Calculations on the (11-1) surface of NaNdBr4 (P-1) with r2SCAN+rVV10 yield a surface energy of 0.23 J/m². Calculations on the (001) facet of Hf3Se2 (I4/mmm) with r2SCAN+rVV10 yield a surface energy of 0.26 J/m². With G₀W₀@r2SCAN, before the exciton, we obtain for TlNaS3 (Cm) a computed band gap by G0W0, before the exciton of 2.33 eV. Calculations on RbCuBr2 (C2/c) (donors: 10, acceptors: 10, bias: 0.3) with Kwant, on bands from HSE06 with spin-orbit coupling yield a tunnelling current at a reverse bias of 0.3 V of -2.2 log₁₀ of A/cm² and a tunnelling resistance at zero bias of 4.15 log₁₀ of Ω cm². Calculations on ordered In0.5Al0.5O (R-3m) with DFT-r2SCAN yield a magnetic moment of 0.00 μB per atom. With G₀W₀@PBEsol, we obtain for AlOs5Hf4 (P4/mmm) (start: PBEsol) a lifetime of electrons at 2 eV by G0W0 from PBEsol of 20.1 fs, an inelastic mean free path of electrons at 2 eV by G0W0 from PBEsol of 8.4 nm, a lifetime of holes at 2 eV by G0W0 from PBEsol of 10.0 fs, an inelastic mean free path of holes at 2 eV by G0W0 from PBEsol of 3.2 nm and an inelastic mean free path of electrons at 5 eV by G0W0 from PBEsol of 1.5 nm. Calculations on tribarium silicate (Ba3SiO5) (I4/mcm) with DD-RSH-CAM with spin-orbit coupling yield a computed band gap of 6.50 eV. Calculations on Zr2Y3N4 (C2/m) with DFT-r2SCAN yield a phonon-limited resistivity at 300 K of 34.2 μΩ cm. Calculations on Ni4InSb (P-6m2) (spin-orbit: if heavy) with the bands' velocities (r2SCAN, with PBEsol's spin-orbit correction) yield a plasma energy in r2SCAN, with any correction for spin-orbit coupling of 4.65 eV. With HSE06+D3, we obtain for Li2InAlTe4 (I-4) a magnetic moment of 0.00 μB per atom. With a photodiode's simulation (drift-diffusion, with HSE06's gap and AMSET on r2SCAN+U's bands), we obtain for CaCu2O4 (I41/a) (remark: for evenly absorbed light, since the calculation absorbs none) a photodiode bandwidth of 0.30 GHz and a saturation current density of 62.1 A/cm². With DFT-r2SCAN, we obtain for Rh3ZnAl2 (P4/mmm) a spin polarisation of the current, negative for the minority spin of 0.00 %, a lowest plasma frequency of any direction of 4.30 eV, a highest plasma frequency of any direction of 5.30 eV, a resistivity times mean free path of 16.8 10⁻¹⁶ Ω m², a resistivity times mean free path, along the best axis of 14.8 10⁻¹⁶ Ω m² and a resistivity times mean free path, along the worst axis of 22.9 10⁻¹⁶ Ω m². Calculations on Zn2SiTe4 (I-4) with DFT-r2SCAN yield a magnetic moment of 0.00 μB per atom. With Boltzmann equation in the hybrid HSE06, we obtain for Magnéli phase tetravanadium heptoxide (temperature: 300) (remark: without scattering by spins) a mean lattice thermal conductivity at 300 K by the Boltzmann equation in HSE06 of 12.06 W/(m K), a lattice thermal conductivity in its worst direction at 300 K by the Boltzmann equation in HSE06 of 10.34 W/(m K) and a ratio of the best direction's lattice thermal conductivity to the worst's at 300 K by the Boltzmann equation in HSE06 of 1.34. Calculations on NiCu2GeO5 (C2/m) with r2SCAN+U with the gap of HSE06, with independent particles yield a film's extinction coefficient k at 248 nm of 0.46 and a film's refractive index n at 248 nm of 2.09. Calculations on Ti2V4O9 (P-3c1) (temperature: 300, mass of: Ti, mass: 178.5) with Boltzmann equation in the hybrid HSE06, with Ti's mass set to 178.5 yield a mean width of the phonons, as a share of their frequency, at 300 K by the Boltzmann equation in HSE06, with one element's mass changed of 1.41 %, a share of the lattice thermal conductivity that is tunnelling between modes at 300 K by the Boltzmann equation in HSE06, with one element's mass changed of 4.00 %, a share of the heat-carrying phonons' scattering that is by four-phonon collisions at 300 K by the Boltzmann equation in HSE06, with one element's mass changed of 3.5 % and a free path beyond which half of the heat is carried at 300 K by the Boltzmann equation in HSE06, with one element's mass changed of 116.3 nm. Calculations on FeBaF4 (Cmc21) with r2SCAN+U yield a shear modulus of 24 GPa and a Young's modulus of 64 GPa. With r2SCAN+rVV10, we obtain for the (11-21) facet of Ga6Cs2Ge3Te14 (P-3m1) a surface energy of 0.40 J/m². With r2SCAN, on the structure from r2SCAN, we obtain for KSmGeSe4 (P21) an electronic permittivity in r2SCAN of 5.25. Calculations on Ti2NiO5 (Cmcm) with DFT-r2SCAN yield a magnetic moment of 0.00 μB per atom. Calculations on Zn2MgS3 (Cmc21) (temperature: 300, grain: 20, mass of: Mg, mass: 9.0) with Boltzmann equation in r2SCAN, with Mg's mass set to 9 yield a share of the lattice thermal conductivity that is tunnelling between modes at 300 K by the Boltzmann equation in r2SCAN, with one element's mass changed of 0.77 %, a share of the heat-carrying phonons' scattering that is by four-phonon collisions at 300 K by the Boltzmann equation in r2SCAN, with one element's mass changed of 8.6 %, a free path beyond which half of the heat is carried at 300 K by the Boltzmann equation in r2SCAN, with one element's mass changed of 267.6 nm, a lattice thermal conductivity along a at 300 K by the Boltzmann equation in r2SCAN, with one element's mass changed of 13.24 W/(m K), a lattice thermal conductivity along b at 300 K by the Boltzmann equation in r2SCAN, with one element's mass changed of 14.03 W/(m K) and a lattice thermal conductivity along c at 300 K by the Boltzmann equation in r2SCAN, with one element's mass changed of 15.49 W/(m K). Calculations on the (11-22) surface of Zr5Al3N (P63/mcm) with DFT-r2SCAN yield a work function of 3.57 eV. With r2SCAN, from the optical spectrum, we obtain for Bi5InNa2 (I4/mmm) a plasma energy of the free electrons of 6.10 eV. With DD-RSH-CAM with spin-orbit coupling, we obtain for MoSb2O6 (P-1) a computed excess of the least direct gap over the band gap by DD-RSH-CAM of 0.00 eV.